First-principles data

- interstitial hydrogen in amorphous indium gallium zinc oxide (In:Ga:Zn = 1:3:2), 168-atom supercell, sample 3: HSE06 + transition-state theory with r2SCAN prefactors (remark: a learned potential made the glass; the activation energy is too high, to judge by measurements) log10 of the defect's diffusivity in cm²/s (at 100 °C, Fermi level at the conduction band minimum, with trapping at charge -1) -23.0
- bare (010) β-Ga₂O₃, surface Ga atom (bonded to 4 O; 0.7 Å below the adsorbate-free surface's top heavy atom) beside reacted H2S (split into SH (on Ga) and H (on O)), surface coverage 0.73 nm⁻²: PBEsol ΔSCF on r2SCAN+rVV10 geometries (remark: its lab check passed, but had no case like this; the surface is metastable, as it has a lower form; other products may be lower) core-level Ga 2p3/2 binding-energy shift (relative to the substrate's own line) 0.94 eV
- the reaction Si3H8* → SiH3SiHSiH3* + H* on Si-terminated MnP-type RhSi(011) (axes b < a < c) precovered with 8.8 Cl per nm², 1.58 nm² cell: rev-vdW-DF2 (remark: this method missed its lab check on clean surfaces' barriers; an adsorbed state may be short-lived; the barrier may be far too high, as the path may not begin at the reactant's lowest pose; the layer rearranges into a higher form than its reference, and a lower one may exist; the barrier may be too low, as DFT didn't follow the whole path) reverse activation barrier from the separately adsorbed products 2.00 eV
- monoclinic HfO₂ (P2₁/c, no. 14), complex formed by Al incorporated on the Hf sublattice and W incorporated on the Hf sublattice, charge -2, spin 3/2, about C1 symmetry, nucleus: Hf with 7 O at 2.03 to 2.27 Å, 3.12 Å from the atom with the most spin: PBEsol on HSE06 geometries (remark: hardly checked against measurements for such a metal; the isotropic part lacks core polarization) isotropic ¹⁷⁷Hf hyperfine coupling a 8.73 MHz, axial ¹⁷⁷Hf hyperfine coupling b (A∥ = a + 2b) 0.24 MHz
- amorphous SiO₂/amorphous InGaZnO₄ heterostructure, Ga atom (bonded to 5 O at 1.87 to 2.07 Å; bonded to the added O; 2.9 Å into the amorphous InGaZnO4 from the interface) at interstitial O (charge -2; 4.4 Å into the amorphous InGaZnO4 from the interface) in a stack: r2SCAN ΔSCF on HSE06 geometries (remark: atoms' shifts narrowly missed their lab check; one small model of the interface; atoms move off their sites) core-level Ga 2p binding-energy shift (relative to the mean line inside the amorphous InGaZnO4 without the defect) -0.94 eV
- a shorted capacitor of polar (Pca21) Hf0.5Zr0.5O2 (111) between Pt(111) electrodes, 6 cation planes thick, ordered alloy, fcc Pt strained to fit the film, abrupt single-domain model, polarization counted from cubic fluorite, with Ta in place of all the outermost cations and 1/2 O added for each outermost cation at its top interface, polarized toward the top interface: PBEsol on r2SCAN+rVV10 geometries (remark: not checked against measurements; an electrode reconstructed) out-of-plane electric field in the film (negative if it opposes the polarization) -1.4 MV/cm
- the reaction N2H4* → NH2NH* + H* on Rh(211) precovered with 1.7 hfac per nm², 1.78 nm² cell, hfac: hexafluoroacetylacetonate: harmonic transition-state theory on r2SCAN+rVV10//rev-vdW-DF2 (remark: the same calculation in rev-vdW-DF2 missed its lab check on clean surfaces' barriers; the layer rearranges into a higher form than its reference, and a lower one may exist; the layer has a lower arrangement that the search missed; the barrier may be too high, as the path starts above the reactants' lowest state; the search may have missed a lower arrangement of the layer; the slab's lower magnetic state isn't used) log10 of the forward rate constant in s⁻¹ (200 °C) 0.7, log10 of the forward rate constant in s⁻¹ (300 °C) 3.0, log10 of the forward rate constant in s⁻¹ (400 °C) 4.6, log10 of the backward rate constant in s⁻¹ (300 °C, per site at unit coverages) 2.1
- ClF₃ adsorbate on θ-TaN(0001) with 100% NH occupancy of the next N layer sites, coverage 1.12 per nm², reacted: split into F2Cl (unbound) and HF (with H from the surface, unbound), 1 Cl-F bond opened: r2SCAN+rVV10 (remark: an idealized termination) nonlocal dispersion term of the adsorption energy -0.19 eV
- AlN, complex formed by Ge incorporated on the Al sublattice and Sc incorporated on the Al sublattice, charge 0, spin 1/2, about C1 symmetry, nucleus: Sc with 4 N at 2.05 to 2.10 Å, part of the defect, 2.86 Å from the atom with the most spin: DD-PBE0 on HSE06 geometries (remark: transition-metal guests' couplings missed their lab check; this charge is never the stable one) isotropic ⁴⁵Sc hyperfine coupling a 25.1 MHz, axial ⁴⁵Sc hyperfine coupling b (A∥ = a + 2b) 22.2 MHz
- amorphous In-Zn oxide (In:Zn = 2:1), In atom (bonded to 5 O; 3.89 Å from the defect) at interstitial H (charge -1; as H on metal; nearest metals In at 1.9 Å, In at 2.0 Å, Zn at 2.9 Å, In at 3.1 Å and In at 3.1 Å): r2SCAN meta-GGA (remark: not checked against measurements; a learned potential made the glass; usually not the lowest form at this charge; without the cell's charged background, about 0.2 eV higher per unit of positive charge; with the core hole its sign may differ) initial-state In 1s binding-energy shift (relative to its element's mean in the defect-free film) -0.54 eV, initial-state In 1s binding-energy shift (relative to the same atom without the defect) 0.02 eV
- α-Al₂O₃, complex formed by F incorporated on the O sublattice and an O vacancy, spin-polarized, total moment 1 μB at charge state +2 and 0 μB at charge state +1: DD-r2SCAN (remark: the pair isn't bound at some charges; such values missed their lab check) vertical emission energy if radiative (electron capture at charge +2) 3.63 eV, vertical photoionization energy (electron release from charge +1) 7.05 eV, vertical emission energy if radiative (hole capture at charge +1) 3.10 eV, vertical photoionization energy (hole release from charge +2) 6.52 eV
- abstraction Ta(CH₃O)₅(g) + O(g) → Ta(CH₃O)₄(HCHO)(g) + OH(g): PW6B95-D3(BJ)//ωB97X-D3(BJ) (remark: the same calculation in ωB97M-V missed its lab check on activation energies; the saddle lies below the separated products) activation enthalpy at 298 K (from separated reactants, triplet path) -59.8 kJ/mol
- (101)-oriented alpha-cristobalite SiO₂ with 4.9 Q3 Si-OH surface sites per nm², band of the O-H stretch of weakly hydrogen-bonded OH bonded to Si (the lower in wavenumber of 2 such; one mode per cell) at the reacting site after the step O-H* + BCl3 → O-BCl2* + HCl, in-plane cell area of 1.6 nm²: DFT (PBEsol) (remark: not checked against measurements; the product may have lower forms; rough, from few k-points) infrared intensity (per cell, summed over both in-plane directions) 810 km/mol
- Cu2Al3 (P-3m1), rearranged defect that replaces one Cu with Cl: RPBE + defect scattering theory (remark: not checked against measurements; less reliable, as a host atom has left its site) residual resistivity in the dilute limit (averaged over directions) 29.1 μΩ cm per at.%
- Ir(EtCp)(cod) adsorbed on Ir(211) precovered with 7.7 O per nm², 1.82 nm² cell, cod: 1,5-cyclooctadiene: optB88-vdW//rev-vdW-DF2 (remark: the same calculation in rev-vdW-DF2 missed its lab check on clean surfaces) adsorption energy (negative if bound) -2.61 eV
- TS3 for V–O bond cleavage in VO(OH)₂-OVO(OH)₂ (V₂O₅ cluster model) by aqueous HF₂⁻, 3 further explicit waters, etchant at 1 mol/L, a path on which the metal first binds the new group; at this point: H transfer: ωB97M-V/SMD//B3LYP-D4 V-O Wiberg bond order (bond to the leaving group) 0.31, intrinsic atomic orbital charge on the central V 1.49 e, intrinsic atomic orbital charge on the leaving O -0.77 e
- hexagonal CdSe, Bi incorporated on the Se sublattice: r2SCAN+rVV10 with HSE06 band edges (remark: this method missed its lab check) lowest stable charge -1 e
- wurtzite GaN (P63mc), Sc on Ga's site next to a vacancy of Ga, charge -1, spin 1, about Cs symmetry, nucleus: Ga with 4 N at 1.88 to 1.97 Å, 3.85 Å from the atom with the most spin: DD-PBE0 on HSE06 geometries (remark: the isotropic part lacks core polarization) isotropic ⁶⁹Ga hyperfine coupling a -5.39 MHz, axial ⁶⁹Ga hyperfine coupling b (A∥ = a + 2b) 0.20 MHz
- trisilylamine adsorbed on β-Si3N4(0001) with 6.0 OH and 6.0 NH per nm², undissociated, 0.67 molecules/nm²: r2SCAN+rVV10 (remark: the surface is metastable, as it has a lower form) deformation energy of the surface 0.01 eV, deformation energy of the adsorbate 0.08 eV, interaction energy of the deformed adsorbate and surface -0.65 eV, nonlocal dispersion term of the adsorption energy -0.38 eV
- GaSb (F-43m) at 6.25% S occupancy of the Sb site (1.1×10²¹ S atoms per cm³), neutral dopants in a periodic supercell, lattice constants fixed at the undoped r2SCAN+rVV10 values, without SOC: r2SCAN meta-GGA (remark: the same calculation in HSE06 missed its lab check) rise of the absorption edge (undoped host with as many electrons in rigid bands) 0.712 eV, optical effective mass (undoped host with as many electrons in rigid bands) 0.204 m_e, unscreened plasma energy (undoped host with as many electrons in rigid bands) 2.72 eV
- ZnO (wurtzite), Na content 8.33% and Sc content 8.33% of cation sites, cell and ions relaxed to zero stress, single Zn₄₀Na₄Sc₄O₄₈ SQS cell: r2SCAN+rVV10 (remark: this method missed its lab check) optical permittivity perpendicular to c 4.10, optical permittivity along c 4.15
- the gas-phase protolysis MoHCp(CO)3 + HCl → MoHCl(CO)3 + CpH: ωB97M-V//ωB97X-D3(BJ) Eckart tunneling factor at the highest transition state (100 °C) 1, Eckart tunneling factor at the highest transition state (200 °C) 1, Eckart tunneling factor at the highest transition state (300 °C) 1, Eckart tunneling factor at the highest transition state (400 °C) 1
- InP, complex formed by Si incorporated on the In sublattice and the H interstitial, charge 0, C3v symmetry, local vibrational mode: the 3rd highest of 7, 2-fold degenerate: r2SCAN meta-GGA isotope shift of the harmonic wavenumber (³⁰Si in place of ²⁸Si at the defect's Si) -8.6 cm-1
- t-phase Hf₀.₅Zr₀.₅O₂ (space group P42/nmc) with 3.12 cation% Sr and 3.12 cation% W, cell and ions relaxed to zero stress, single Hf₁₅Zr₁₅SrWO₆₄ SQS cell: r2SCAN+rVV10 (remark: this method missed its lab check; linear only in small fields) mean static permittivity (at fixed strain) 50.7, lowest principal static permittivity (at fixed strain) 20.3, middle principal static permittivity (at fixed strain) 54.7, highest principal static permittivity (at fixed strain) 77.3
- reaction Ni(Me-amd)2* → Ni(CH3NC(CH3)NCH2)(Me-amd)* + H* on Al/Ni-terminated NiAl(110) precovered with 2.4 Me-amd per nm², 1.64 nm² cell, Me-amd: N,N'-dimethylacetamidinate: harmonic transition-state theory on r2SCAN+rVV10//rev-vdW-DF2 (remark: the same calculation in rev-vdW-DF2 missed its lab check on clean surfaces' barriers; an adsorbed state may be short-lived; may be too fast, as any rise to the separated fragments isn't counted) log10 of the forward rate constant in s⁻¹ (200 °C) 2.6, log10 of the forward rate constant in s⁻¹ (300 °C) 4.3, log10 of the forward rate constant in s⁻¹ (400 °C) 5.6
- gaseous Co(OH)(CO)2: PBE0-D3(BJ)//ωB97X-D3(BJ) (remark: the singlet is spin-contaminated, so the true gap may be twice this) energy of the singlet relative to the triplet 36.6 kJ/mol
- gas-phase dissociation ZrCl4(NCMe)⁻ (rearranged) → ZrCl3(NCMe)⁻ + Cl, NCMe: acetonitrile: ωB97M-V//ωB97X-D3(BJ) (remark: not checked against measurements; the ion may have a lower form) dissociation energy at 0 K 3.14 eV
- second TS in the aqueous Y-O bond-breaking reaction between H₃PO₄ and the Y(OH)₂(H₂O)-OY(OH)₂(H₂O) cluster model of Y₂O₃, 3 further explicit waters, etchant at 1 mol/L, a path on which the metal first binds the new group; at this point: Y-O forms and H transfer: ωB97M-V/SMD//B3LYP-D4 Y-O Wiberg bond order (bond to the leaving group) 0.24, intrinsic atomic orbital charge on the central Y 1.43 e, intrinsic atomic orbital charge on the leaving O -0.73 e, Y-O Wiberg bond order (forming bond) 0.18
- 4H-SiC (P6₃mc, no. 186), complex formed by Mg incorporated on the Si sublattice and the F interstitial, 4H polytype, charge 0, spin 1/2, on the quasi-cubic site of Si, about Cs symmetry, nucleus: Si with 4 C at 1.86 to 1.93 Å and 1 Mg at 2.64 Å, 1.86 Å from the atom with the most spin: PBEsol on HSE06 geometries net spin on the atom (in its Voronoi cell) 0.015 electrons
- amorphous phase of In-Ga-Zn-O with 5:1:3 cation stoichiometry, O atom (bonded to 4 In; 2.70 Å from the defect) (the higher in shift of 2 such) at an O vacancy holding one H (charge -1; as H on metal; the missing O was bonded to 4 In; nearest metals In at 1.8 Å, In at 1.9 Å, In at 2.1 Å, In at 2.8 Å and Ga at 3.7 Å): r2SCAN meta-GGA (remark: not checked against measurements; a learned potential made the glass; it may ionize in a larger cell; metals trap two of the electrons, and in HSE06 such forms are almost never as stable as charge +1; without the cell's charged background, about 0.2 eV higher per unit of positive charge; with the core hole its sign may differ) initial-state O 1s binding-energy shift (relative to its element's mean in the defect-free film) 0.36 eV, initial-state O 1s binding-energy shift (relative to the same atom without the defect) 0.13 eV
- amorphous In-Zn oxide (In:Zn = 5:1), O atom (bonded to 3 In and 1 Zn at 2.11 to 2.31 Å), defect-free, quenched sample 5: r2SCAN with semicore states (remark: such values missed their lab check; a learned potential made the glass) quadrupole coupling C_Q of ¹⁷O 3.30 MHz
- Ta (Im3̄m, no. 229), interstitial N at the ⟨100⟩ edge dislocation, dislocation with b = ⟨100⟩ lying along ⟨011⟩ in the (011) slip plane, defect–image distance 9.3 Å along the line: DFT (PBEsol) distance from N to its nearest atom (at the core) 2.10 Å, Löwdin charge of N (at the core) -0.60 e, distance of its best site from the core's centre 5.1 Å, excess Voronoi volume of its best site in the clean core 4.0 %